When In2SnTe (I-42d) is calculated with G0W0 from HSE06 with spin-orbit coupling, the inversion energy by G0W0 (negative if inverted) is 0.15 eV, the margin of the class by G0W0 is 0.15 eV and the lasting inversion energy by G0W0 is 0.15 eV. When Bi4As2Se3 (P-3m1) is calculated with G0W0 from HSE06 with spin-orbit coupling, the inversion energy by G0W0 (negative if inverted) is 0.06 eV, the margin of the class by G0W0 is 0.06 eV and the lasting inversion energy by G0W0 is 0.06 eV. We ran G0W0 from HSE06 with spin-orbit coupling on GeHgSb2 (I-42d) and found that its inversion energy by G0W0 (negative if inverted) is -0.90 eV, its margin of the class by G0W0 is 0.14 eV and its lasting inversion energy by G0W0 is 0.00 eV. We ran G0W0 from HSE06 with spin-orbit coupling on K2MgPb (Cmcm) and found that its inversion energy by G0W0 (negative if inverted) is 0.23 eV, its margin of the class by G0W0 is 0.23 eV and its lasting inversion energy by G0W0 is 0.23 eV.